{"formula": "α-cristobalite SiO2(101) with 4.9 NH2 per nm²", "case": "gain peak (mostly the N-H stretch of weakly hydrogen-bonded NH bonded to two Si) in the infrared difference spectrum (after less before, reacting groups only, field normal to the surface, 20 cm-1 line width) of the step N-H* + SiMe3(NMe2) → N-SiMe3* + HNMe2, 1.6 nm² cell", "xc": "r2SCAN+rVV10", "remark": "such values missed their lab check in r2SCAN+rVV10; one of several forms of this termination; the product may have lower forms", "harmonic wavenumber [cm-1]": 3402}